Simulation summary

According to GGA-PBE, Y$_3$TlZnP$_4$ [P$\bar{4}$3m] (-0.8% biaxial strain in the (001) plane) has a strain energy of 0.726 meV atom⁻¹ and an average in-plane stress (σ$_{xx}$ + σ$_{yy}$)/2 (tensile > 0) of -0.484 GPa.